LAK on r²SCAN geometries run on InGaZnO4 in the amorphous phase, O atom (bonded to 2 In, 1 Ga and 1 Zn; 3.49 Å from the defect) at interstitial H (charge -1; as a hydroxyl; nearest metals Ga at 2.5 Å, In at 2.6 Å, Zn at 2.8 Å, Zn at 2.9 Å and In at 3.1 Å) (remark: such values missed their lab check; a learned potential made the glass; it may ionize in a larger cell; metals trap two of the electrons, and in HSE06 such forms are almost never as stable as charge +1) finished: ¹⁷O NMR quadrupolar coupling parameter C_Q = -2.02 MHz